Q: What does DFT-HSE06 give for a Si dangling bond (backed by three Si, a centre of the Pb family) with P in place of the Si near the interface of SiO2 on strained Si0.75Ge0.25(110), lattice-matched in-plane to Si (z = 0.8 Å into Si0.75Ge0.25, with z = 0 at interface 2) (remark: one site in one model; shallow levels aren't counted)?
A: The thermodynamically stable charge state for all Fermi levels in the Si0.75Ge0.25 gap is 0.00 e.

Q: What does DFT-r2SCAN give for an O-vacancy center near the dielectric/semiconductor interface of HfO2/SiO2/s-Si0.75Ge0.25(001) (strained to Si) (1.3 Å deep in a-SiO2 from interface 1 (top (001) surface of Si0.75Ge0.25), 2-fold Si-coordinated site) (remark: one site in one model; shallow levels aren't counted)?
A: The thermodynamically stable charge state for all Fermi levels in the Si0.75Ge0.25 gap is 0.00 e.

Q: What does DFT-HSE06 give for In on Si's site near the interface of pseudomorphic Si0.75Ge0.25 on Si(001) (3.4 Å into the Si0.75Ge0.25 from interface 1) (remark: one site in one model; shallow levels aren't counted)?
A: The thermodynamically stable charge state for all Fermi levels in the Si0.75Ge0.25 gap is -1 e.